## rock salt magnesium oxide, silver-on-magnesium substitution (AgMg), total magnetization (μB): 1 for q = +2, 2 for q = +1
HSE06 results
remark: the carrier changes its orbital on the way; such barriers missed their lab check, and real ones can be far lower
ΔEb for hole capture, q = +1 (classical, from potential energy curves along the configuration coordinate): 0.14 eV
Eb (Marcus), hole capture, q = +1: 0.15 eV